We ran r2SCAN+rVV10 on a monoclinic lanthanum niobate (110)/cubic calcium oxide (100) junction and found that its work of separation is 0.80 J/m², its shortest distance across is 2.32 Å and its interface dipole is 0.33 eV.